DFT results

NiRu (Pm-3m), on the lattice of NiCu
functional: PET-OMat-S (machine-learned potential)
elastic constant C11: 375.9 GPa
elastic constant C12: 394.9 GPa
elastic constant C44: 248.7 GPa